First-principles data

Bi$_3$ScO$_6$ (bismuth scandium oxide) (Ia-3) by DD-r2SCANH with spin-orbit coupling -> offset of the lowest direct gap above the band gap computed with DD-r²SCANH 0.08 eV
CdAlSbTe (Pmn2$_1$) by DD-r2SCANH with spin-orbit coupling -> offset of the lowest direct gap above the band gap computed with DD-r²SCANH 0.00 eV
MgIn$_2$SnN$_4$ (magnesium indium tin nitride) (I-4) by DD-r2SCANH with spin-orbit coupling -> offset of the lowest direct gap above the band gap computed with DD-r²SCANH 0.00 eV
K$_3$BiO$_3$ (potassium bismuth oxide) (I-43m) by DD-r2SCANH with spin-orbit coupling -> offset of the lowest direct gap above the band gap computed with DD-r²SCANH 0.03 eV
Li10Mg4O9 (P42/nmc) by DD-r2SCANH -> offset of the lowest direct gap above the band gap computed with DD-r²SCANH 0.00 eV
clinopyroxene CaZnGe$_2$O$_6$ (C2/c) by DD-r2SCANH with spin-orbit coupling -> offset of the lowest direct gap above the band gap computed with DD-r²SCANH 0.15 eV
Ga10Ge2O19 (P1) by DD-r2SCANH with spin-orbit coupling -> offset of the lowest direct gap above the band gap computed with DD-r²SCANH 0.00 eV
As$_2$O$_3$ (P2$_1$) by DD-r2SCANH with spin-orbit coupling -> offset of the lowest direct gap above the band gap computed with DD-r²SCANH 0.14 eV